compound	symmetry	system	method	remark	result
GaN: GaN with 1 F, 1 N and 1 Si added, and 1 Ga removed, structure c17626	-	-	r2SCAN	-	energy relative to the starting structure -1.22 eV
single Al dopant in HfO2 at a relative chemical potential Δμ(O) of −3 eV	-	-	our DFT code (r2SCAN, Freysoldt)	Fermi level 2 eV below the conduction edge	formation energy of the defect 1.21 eV
InSnO2(BO3)	Cmc21	-	HSE06	-	calculated minimum direct band gap 3.57 eV
Sr2Pd2Tl(112) slab	Immm	-	r2SCAN	-	surface energy γ 0.65 J/m^2
surface of HO–Si(O)(O)–NH–Si(O)–CH3 dimers strained by +0.5%	-	-	VASP (PBE, half hole)	-	Si 2p CLS (left atom) 3.02 eV; Si 2p binding energy shift of the right atom 1.43 eV
Dion–Jacobson layered perovskite CsSr2Nb3O10	-	-	DD-r2SCANH with spin-orbit coupling	-	calculated VBM–CBM gap 3.80 eV
wurtzite-derived BeCN2	-	-	r2SCAN	-	volume per atom 6.1 Å^3/atom
SrIF	P4/nmm	-	r2SCAN	-	E_f -3.15 eV atom⁻¹
La3PbO	Pm-3m	(111) surface	r2SCAN	-	work function Φ 3.14 eV
Sn2TeO7	P-1	-	HSE06	-	calculated VBM–CBM gap 2.48 eV
rock-salt YBi	-	-	r2SCAN+rVV10	-	volume per atom 31.1 Å^3/atom
LaPtGe(112) slab	I41md	-	r2SCAN+rVV10	-	surface energy γ 1.22 J/m^2
Cu2BeS2	P41212	phosphorus replacing sulfur (P_S)	the study of a defect (r2SCAN, against HSE06's band edges)	-	defect formation energy E_f (EF at midgap, most favorable chemical potentials) 1.62 eV
La2Rh2Ga	Immm	-	r2SCAN	-	net magnetic moment μ 0.00 μB/atom
Ga15AlO16(OH)16	P2	-	r2SCAN	-	calculated VBM–CBM gap 4.20 eV
Ga-doped Cu (dilute limit, +0.4 GPa, 550 °C)	-	-	PBEsol	positive pressure is hydrostatic tension	E_bind(sol–vac) 0.124 eV; exchange activation energy 0.546 eV
system GeH3(CN)	-	-	r2SCAN-D4	-	molar volume Vm 48.7 cm³/mol; ρ_calc 2.09 g cm⁻³
Ca2MgZn2	P4/mbm	(001) surface	PET-MAD	-	transition-state energy for NH3 dissociation (MLIP energies and geometries) 0.18 eV; MLIP molecular adsorption energy of NH3 (MLIP-relaxed structures) -0.66 eV; dissociative adsorption energy of NH3 with fragments on neighboring sites, relaxed and evaluated with a machine-learned potential -1.74 eV
KLaTe2	R-3m	-	an optimally tuned hybrid (PBE-based)	-	tuned fraction of short-range exact exchange 37.4 %; spread of the WF selected for tuning 3.31 Å²
ZnPoO3	R3c	-	r2SCAN+D4	-	calculated VBM–CBM gap 3.54 eV
UAu2In	Fm-3m	-	r2SCAN	-	net magnetic moment μ 0.00 μB/atom
gallium-doped germanium with a dopant concentration of 10^18.8 cm⁻³, grown at 900 °C under a hydrogen partial pressure of 10^−2.5 bar	-	-	VASP (PBEsol)	an upper limit	log₁₀(compensating charge density/cm⁻³) 12
MgTaAsS(10-10) slab	P63mc	-	r2SCAN	-	valence band maximum below the vacuum level 4.68 eV
KAg2AcCl6	P-1	element: Ag, temperature: 600, vacancies: 0	PET-MAD corrected by r2SCAN+rVV10, by classical dynamics	an upper limit	log Ag tracer diffusivity (or upper bound) in the defect-free crystal at 600 K -5.17 log₁₀ of cm²/s; log σ_ion (or upper bound) for Ag in the ideal lattice from DFT-corrected MLIP MD at T = 600 K -0.11 S/cm